First-principles data

| crystal | system | theory | remark | quadrupole coupling constant C_Q of ¹¹⁵In [MHz] | quadrupolar asymmetry |
|---|---|---|---|---|---|
| amorphous InGaZnO4 of low density (4.75 g/cm³) | In atom (bonded to 5 O; to 6 O without the defect; 2.68 Å from the defect) at an O vacancy (charge +2; the missing O was bonded to 2 In, 1 Ga and 1 Zn; nearest metals Ga at 2.1 Å, In at 2.2 Å, In at 2.7 Å, Zn at 2.9 Å and Ga at 3.1 Å) | DFT (r2SCAN) | such values missed their lab check, which had only other elements; a learned potential made the glass; includes a lasting rearrangement of the glass | 340 | 0.41 |